Simulation summary

silicon (Si), (C_Si + Sb_Si) complex, C3v-symmetric defect, net charge 0 by RPBE at r2SCAN's lattice => mean distance from C to 3 Si neighbours (for the defect's C, 64-site cell, one k-point) 1.973 Å